At the PET-OMAD-S (machine-learned potential) level, the Ge_Nb defect in A15 Nb₃Sn (on 1 of 24 sublattice sites) shows a substitutional energy of 0.2 eV.
According to HSE, In substituting for Ag (site 3 of 3) in Ba6Ag5Ga (space group C2/m) (1 in 10) has a substitutional energy of -0.5 eV.
At the HISS level, a (110)-oriented YAg₈ surface (space group I4/mmm) (d_slab = 18.6 Å) shows a density of states within about 0.2 eV of the Fermi energy of 0.370 states/eV per atom.
According to r²SCAN+SOC, the Ba_Ta defect (site 2 of 2) in 6R-TaSe₂ (on 1 of 8 sublattice sites) has a density of states within about 0.4 eV of the Fermi energy of 0.463 states/eV per atom.
According to r²SCAN+SOC, the (10-10) surface of Sc3Ru2Ir (space group P-3m1) (7.8 Å film) has a computed VBM–CBM gap of 0.0 eV.
According to SOGGA, a (010)-oriented Co₅NiGa₆ surface (space group Cmmm) (d_slab = 18.1 Å) has a net magnetization of 0.0 μ_B/atom.
According to r²SCAN+SOC, the Bi_Sb defect in La₄SbSe₃ (space group I4/mmm) (on 1 of 5 sublattice sites) has a density of states within about 0.4 eV of the Fermi energy of 0.561 states/eV per atom.
According to HSE, the Auᵢ⁰ defect in InAu₂Bi (space group Pm) (24-atom supercell, referenced to the pure elements) (remark: doubtful: it includes the strain energy of another functional's geometry) has a formation enthalpy of 0.7 eV.
At the r²SCAN level, a (010)-oriented Ag₂TlAsS₄ surface (space group I222) (d_slab = 10.1 Å) shows an ionization potential (IP) of 5.4 eV.
According to HSE, the Ta_V⁰ defect in VTaO₄ (space group C2/m) (supercell size: 36 atoms) has a computed max. energy gap near EF of 0.735 eV, a computed HOMO-LUMO gap of 0.562 eV, a net spin magnetisation per cell of 12 μ_B and a largest atomic spin magnetic moment of 2.033 μ_B.
At the HSE level, GaAl₄P₂Sb₃ (space group Cm) shows an a-axis length of 13.74 angstrom, a cell length b of 4.162 angstrom, a cell length c of 10.19 angstrom, a crystal density of 3.963 g/cm3, a mean nearest-neighbour distance of 2.488 angstrom and an angle β between the conventional lattice vectors a and c of 119.6 deg.
According to GGA-PBEsol, the V_Ni⁰ defect (site 2 of 2) in ScNi₂AsO₆ (space group R3) (supercell size: 40 atoms) has an average outward relaxation of the first-neighbor shell around the defect of 0.114 angstrom and a maximum host-atom displacement of 0.162 angstrom.
At the r²SCAN+D3(BJ) level, the V_In⁰ defect (site 2 of 6) in In₆TeS₂Se₃ (space group Cm) (36-atom supercell, referenced to the pure elements) shows a formation enthalpy of 2.8 eV.
According to HSE, the Te_P defect (8-fold site) in Sr₂HgP₂ (space group Cmc2₁) (on 1 of 12 sublattice sites) has a computed max. energy gap near EF of 0.980 eV and a computed HOMO-LUMO gap of 0.000 eV.
At the r²SCAN level, a (110) thin film of RhNiCuGa (thickness ~8 Å, Ag replacing the outermost Cu atoms) shows a computed VBM–CBM gap of 0.0 eV.
At the r²SCAN level, a (110)-oriented Mg₄ZrZn₅ surface (space group P4/mmm) (d_slab = 6.8 Å) shows a surface energy σ of 1.0 J m-2.
At the r²SCAN level, the V_Ca⁰ defect (site 2 of 3) in Ca₅Mg (space group P6̄m2) (Mg-rich environment, 24 atoms per supercell) shows a formation enthalpy of 0.6 eV.
At the GGA-PBEsol level, Mg13Mn (space group C2/m) (remark: not the ground state) shows a lowest Γ-point phonon frequency excluding acoustic modes (imaginary reported as negative) of 86.13 cm^-1.
According to r²SCAN, the Sb_Ge defect in Sn₄GeSe₅ (space group I4) (on 1 of 4 sublattice sites) (remark: doubtful) has a substitutional energy of 0.6 eV.
At the r²SCAN+SOC level, a (110)-oriented ZrAuZn₂ surface (space group Fm3̄m) (d_slab = 9.0 Å) shows a WF of 4.3 eV.
At the r²SCAN level, a (112̄0)-oriented Mo₃Ru₂Ni surface (space group P6̄m2) (d_slab = 5.4 Å) shows a mean nearest-neighbour distance of 2.510 angstrom, a slab thickness d between the centres of the outermost atoms of 3.943 angstrom and a min. internuclear distance of 2.362 angstrom.
According to HSE, Sr₂MgPt₂Sn₃ (space group Cm) has a computed VBM–CBM gap of 0.0 eV.
At the LDA level, Sc₃In₃Al₂N₈ (space group P3m1) shows a computed max. energy gap near EF of 1.685 eV and a computed HOMO-LUMO gap of 1.685 eV.
At the r²SCAN level, the Sr_La defect (next to 6 La and 6 Sc) in La₂Sc (space group R32) (on 1 of 16 sublattice sites) shows an a-axis length of 6.361 angstrom, a cell length c of 17.09 angstrom, a mean dopant–neighbour distance over the 12 closest atoms of 3.725 angstrom and a volumetric strain based on volume per atom of 1.394 %.